| Formula | Case | Method | Remark | Energy of the transition state relative to the gas-phase reactant [eV] |
|---|---|---|---|---|
| the reaction Ru(C2H5)Cp(CO)2* → Ru(C2H5)(CO)2* + (Cp)* on Ru(10-15) precovered with 4.1 C2H5 per nm² | 1.69 nm² cell | optB88-vdW//rev-vdW-DF2 | the same calculation in rev-vdW-DF2 missed its lab check on clean surfaces' barriers; the barrier may be far too high, as the path may not begin at the reactant's lowest pose; the saddle has no imaginary mode on a rigid slab; any barrier to entering the layer is left out; DFT didn't follow the whole path | -0.97 |